Simulation summary

one-shot HSE06 on r2SCAN+rVV10 orbitals and geometries run on m-ZrO2 (-111) slab in vacuum (P21/c, 5 cation layers), surface oxygen replaced by fluorine (2 F per O), 1 O exchanged per side per 44 Å² (remark: this method missed its lab check; the k-mesh can miss a band edge) finished: ionisation potential from the bulk valence band maximum averaged over the two faces = 8.07 eV
one-shot HSE06 on r2SCAN+rVV10 orbitals and geometries run on slab model of the orthorhombic Pca21 Hf0.5Zr0.5O2 (001) surface (free-standing, 6 cation layers), polar axis c, Hf and Zr in alternate planes, at -3% biaxial strain, with 1 × (OH⁻ added on the positive face and H⁺ added on the negative face) per 25 Å² cell (remark: this method missed its lab check; sensitive to the arrangement of H; the k-mesh can miss a band edge) finished: depth of the bulk valence band maximum below the vacuum level of the positive polar face = 7.43 eV, ionisation energy from the bulk band edge (polarisation's negative face) = 8.06 eV
HSE06 on r2SCAN+rVV10 geometries run on a free-standing (100) film of 8 cation layers cut from polar orthorhombic (Pca21) HfO2, polar axis c, with 2 × (O replaced by 2 F) on each face per 25 Å² cell (remark: this method missed its lab check; the k-mesh can miss a band edge) finished: ionisation potential from the bulk valence band maximum averaged over the two faces = 10.34 eV
r2SCAN+rVV10 run on a free-standing (100) film of 8 cation layers cut from α-PbO2-type (Pbcn) TiO2, indexed on a 4.5 × 5.5 × 4.9 Å cell, bare (remark: the same calculation in HSE06 missed its lab check; the k-mesh can miss a band edge) finished: ionisation potential from the bulk valence band maximum averaged over the two faces = 8.16 eV
one-shot HSE06 on r2SCAN+rVV10 orbitals and geometries run on freestanding HfO2 membrane with (101) faces and 6 cation layers, derived from the tetragonal P42/nmc polymorph, indexing cell: 3.6 × 3.6 × 5.2 Å, surfaces: bare, defects per 45 Å² cell: 2 Sc_Hf and 1 V_O, dopant position: second cation layer (remark: not checked against measurements; the doped film is only metastable; the k-mesh can miss a band edge) finished: ionisation energy I for the face near the dopant sites = 6.98 eV, ionisation energy of the far face = 7.90 eV, surface electron affinity on the side of the slab closer to the dopants = 1.51 eV, far-side electron affinity = 2.43 eV, theoretical band gap (counting any surface states) = 5.5 eV
r2SCAN+rVV10 run on slab model of the orthorhombic Pca21 Hf0.5Zr0.5O2 (100) surface (free-standing, 6 cation layers), polar axis c, Hf and Zr in alternate planes, 1×2 cell, bare, doped with 2 Y for Hf and 1 O vacancy per 51 Å² cell, dopants in the outermost cation layer at the face with the lower vacuum level before doping (remark: not checked against measurements; the doped film is only metastable; the k-mesh can miss a band edge) finished: ionisation energy (face with the higher vacuum level before doping) = 7.59 eV, ionisation energy (face with the lower vacuum level before doping) = 6.18 eV, electron affinity (face with the higher vacuum level before doping) = 3.61 eV, electron affinity (face with the lower vacuum level before doping) = 2.20 eV, theoretical band gap (counting any surface states) = 4.0 eV
r2SCAN+rVV10 run on a free-standing (110) film of 8 cation layers cut from cubic (fluorite, Fm-3m) CeO2, with 2 × (O replaced by 2 F) on each face per 42 Å² cell (remark: the same calculation in HSE06 missed its lab check; the k-mesh can miss a band edge) finished: ionisation potential from the bulk valence band maximum averaged over the two faces = 9.45 eV
r2SCAN+rVV10 run on unsupported (100) nanosheet of 8 cation layers taken from cubic rock-salt MgO (Fm-3m), 2×2 cell, with 1 × (3 O replaced by 2 N) on each face per 35 Å² cell (remark: not checked against measurements; the k-mesh can miss a band edge) finished: mean ionization potential (IP) of the top and bottom surfaces = 5.16 eV, average electron affinity (EA) of the top and bottom surfaces = 3.96 eV, theoretical band gap (counting any surface states) = 1.2 eV